According to BEEF-vdW, LiCuGa2Se4 (I-42m) has an energy of formation of -0.69 eV per atom.

According to DFT-PBEsol, LaScTa2O8 (C2) (-2% biaxial strain in the (100) plane) has a volume of 11.9 Å³ per atom.

At the DFT-r2SCAN level, the Pt-In-Sn compound Pt2InSn (P4/mmm, tetragonal) shows a density of 14.28 g/cm³, a mean distance to the nearest neighbour of 2.867 Å, a lattice constant a of 4.653 Å, a lattice constant c of 3.351 Å and a mean distance from the Pt site to its 12 nearest neighbours of 3.008 Å.

At the DFT-PBEsol level, the Ti-Zr compound Ti5Zr (P-62m, hexagonal) shows a density of states within about 0.2 eV of the Fermi level of 1.135 states/eV per atom.

According to DFT-r2SCAN, Na2AcYSe4 (P2/m) has a hole mass (harmonic mean over directions) of 0.634 m_e.

At the BLYP level, Sr2ScIn3O8 (strontium scandium indium oxide) (Cm, monoclinic) (remark: doubtful: it includes the strain energy of another functional's geometry) shows an energy of mixing from SrSc2O4 and SrIn2O4 in the Cmcm structure of 9.635 meV/atom.

According to AM05, HfZrTaN3 (C2/c) has a density of states within about 0.4 eV of the Fermi level of 0.342 states/eV per atom.

At the optB88-vdW level, BaCaCu2Ga2 (P-3m1) shows a density of states within about 0.2 eV of the Fermi level of 0.805 states/eV per atom.

At the PET-OMAD-S (machine-learned potential) level, the W-Ir-Al compound WIr5Al4 (P4/mmm, tetragonal) shows a volume of 13.6 Å³ per atom.

At the DFT-HSE06 level, Ta3W2Co (P4/mmm) shows a lowest optical phonon at the zone centre (negative if imaginary) of 66.74 cm⁻¹.

At the DFT-PBEsol level, NaLiCdTiO4 (I-4, tetragonal) (+3% biaxial strain parallel to (001), zero out-of-plane strain) shows a calculated smallest direct gap of 3.470 eV.

At the MEAM (force field) level, Pd4Ni (I4/mmm) (+2% uniaxial strain along [110]) shows a lowest optical phonon at the zone centre (negative if imaginary) of 79.05 cm⁻¹.

According to DFT-PBEsol, stannite Cu2CdSnS4 (I-42m) (+2.4% uniaxial strain along [100]) has a lowest optical phonon at the zone centre (negative if imaginary) of 57.70 cm⁻¹.

According to DFT-HSE06, ScKF4 (scandium potassium fluoride) (P4/mmm, tetragonal) (with the lattice vectors of ScAgF4) has a calculated smallest direct gap of 7.840 eV.

According to MACE-MPA-0 (machine-learned potential), Hf2TaN (hafnium tantalum nitride) (Cmmm, orthorhombic) has an energy of formation of -0.71 eV per atom.

At the PET-MAD-S 1.6 (machine-learned potential) level, Y2ScGaN4 (yttrium scandium gallium nitride) (Pmmm, orthorhombic) shows a volume of 12.8 Å³ per atom.

At the DFT-r2SCAN level, InGaAl3P5 (R3m) shows a volume of 21.5 Å³ per atom.

At the DFT-PBEsol level, Ag4TeS7 (P1, triclinic) ((001)-plane biaxial strain: +2.4%) shows an energy relative to the unstrained cell of 5.292 meV/atom and a mean in-plane stress, positive in tension of 1.696 GPa.

At the HISS level, ZnSiN2 (I-42d) (+1% biaxial strain in the (110) plane) (remark: without LO-TO splitting) shows a top optical phonon of 920 cm⁻¹.

According to DFT-PBEsol, AgAuNi10 (C2/m) has a volume of 11.5 Å³ per atom.

According to PET-MAD-S 1.6+D3(BJ) (machine-learned potential), NaLi2Zr3Rh3Sn3 (Imm2, orthorhombic) (external pressure of 12 GPa) (remark: without LO-TO splitting) has a top optical phonon of 412 cm⁻¹.

According to PBEsol+DMFT, Hf2Ti2O (P4/mmm) (+2% uniaxial strain along [110]) has a largest lasting moment of a d shell in the paramagnet of 0.155 μB, a largest instantaneous moment of a d shell of 1.604 μB and a mass enhancement of the quasiparticles of 1.134.

According to DFT-PBEsol, Mn3Si4 (manganese silicide) (I4/mmm, tetragonal) has an elastic constant C33 of 428.3 GPa, an elastic constant C44 of 81.89 GPa, a Poisson's ratio (Hill average) of 0.297, a longitudinal speed of sound in a polycrystal of 7.884 km/s, a transverse speed of sound in a polycrystal of 4.239 km/s and an elastic Debye temperature of 636.6 K.

According to r2SCAN+D3(BJ), Cs2SnBrCl3I2 (Fmm2, orthorhombic) has a volume of 36.3 Å³ per atom.